GGA-PBEsol run on hexagonal hafnium orthosilicate (HfSiO₄) in P6̄m2, biaxially strained by +1% in the (101̄0) plane finished: calculated smallest direct gap = 4.830 eV
GGA-PBEsol run on CuCr2Se4 in Fd-3m finished: net moment = 0.73 μB/atom; vs expt.: saturation moment per atom 0.706 μB (spinel, 4 K)